Hf3O8Sn in P2, point defect S_{O} (site 1 of 4), substituted fraction x = 1/16 by HSE06 → lattice parameter a 4.942 Å, cell parameter along the b axis 5.828 Å, length of lattice vector c 5.282 Å, average distance from the dopant site to its 3 nearest neighbors 2.418 Å, change in average atomic volume 4.153 %
InGaAl2P4 in I-4 by r2SCAN → lattice parameter a 5.574 Å, length of lattice vector c 11.14 Å